Simulation summary

Q: What does PET-OMat-S (machine-learned potential) give for CuIrO₄ (I4₁md)?
A: The lowest zone-center optical phonon frequency (negative if imaginary) is 126.3 cm-1.

Task: estimate the PET-OMat-S (machine-learned potential) result for MoV₇ (I4/mmm).
Answer: shear modulus (VRH average) 17.21 GPa, Young's modulus (Voigt–Reuss–Hill average) 50.01 GPa, elastic modulus C11 200.6 GPa, elastic modulus C12 187.6 GPa, elastic modulus C13 139.5 GPa and elastic modulus C33 252.4 GPa

Q: What does LDA+SOC give for Mo₃TaSe₈ (P6̄m2) (+0.8% biaxial strain in the (0001) plane)?
A: The average DOS within approximately ±0.4 eV of the Fermi level is 0.202 states/eV per atom.

Task: estimate the hybrid DFT (HSE06) result for InSc₂S (R3̄m).
Answer: bulk modulus B 82 GPa

Task: estimate the GW (G0W0 from r2SCAN) result for C₁₈F₁₂ (C2/c).
Answer: calculated direct gap Eg,dir 4.570 eV

Q: What does DFT-PBEsol give for MnEu₂H₆ (P3̄m1) (on the lattice of Eu2MgH6)?
A: The average DOS within approximately ±0.2 eV of the Fermi level is 1.778 states/eV per atom, the spin polarization near EF is 83.95 % and the highest spin moment of any atom is 6.636 μB.

Task: estimate the PBE+U result for Tc₃ReEu₂ (P6₃/mmc).
Answer: highest spin moment of any atom 6.650 μB

Task: estimate the hybrid DFT (HSE06) result for D022 InPd₃.
Answer: Debye temperature derived from elastic moduli 270.4 K